Simulation summary

GaAs3O9 (Cc) by DFT-r2SCAN → position of the strongest Raman peak 371 cm⁻¹, percentage share of the strongest Raman line in the spectrum's area 18, Raman scattering efficiency S of the strongest mode 120 ×10⁻⁹ per cm per sr, spectrally integrated Raman efficiency (all bands) 680 ×10⁻⁹ per cm per sr, ⟨ε∞⟩ 3.13
orthorhombic As2Ga5PS3 (Pmm2) by DFT-r2SCAN → position of the strongest Raman peak 121 cm⁻¹, percentage share of the strongest Raman line in the spectrum's area 34, Raman scattering efficiency S of the strongest mode 1100 ×10⁻⁹ per cm per sr, spectrally integrated Raman efficiency (all bands) 3400 ×10⁻⁹ per cm per sr, ⟨ε∞⟩ 7.61